MgS2TeZn2 (space group Imm2, No. 44) / PBE / lowest optical phonon at the zone centre (negative if imaginary) 57.91 cm⁻¹